Computed values

At the HSE06 level, La$_2$GaO$_2$ (I4/mmm) shows a formation energy per atom of -2.41 eV atom⁻¹. According to r²SCAN, ordered Ta$_{1.5}$Nb$_{0.5}$Mo (I4/mmm) (ordering with I4/mmm symmetry, 67% of pairs unlike) has a formation energy per atom of -0.12 eV atom⁻¹.